DFT results

DFT-LDA run on orthorhombic ordered Ge₀.₅Si₀.₅O₂ (space group Pmmm) finished: computed VBM–CBM gap = 3.07 eV
AM05 run on tetragonal Pt₂CoAl₃ (space group P4/mmm), +1.5% strain applied along the [110] axis finished: computed VBM–CBM gap = 0.00 eV